Formula; Symmetry; Case; Method; Lowest zone-centre optic mode frequency (negative when imaginary) [1/cm]
Mg2GeO4; Fd-3m; +1.5% uniaxial strain along [001]; PET-OMAD-S (machine-learned potential); 183.2
Li-Cu compound Li5Cu3; P4/mmm; -; PET-OMAD-S (machine-learned potential); 34.28